Task: estimate the DFT (r2SCAN) result for SrZnF6 (P-1).
Answer: energy separation to the next valence band of the same spin 0.57 eV and energy separation between the spin-up and spin-down valence-band maxima 0.23 eV

Task: estimate the r2SCAN+rVV10 result for Mg3MnSe4 (Pmn2_1).
Answer: energy separation to the next valence band of the same spin 0.00 eV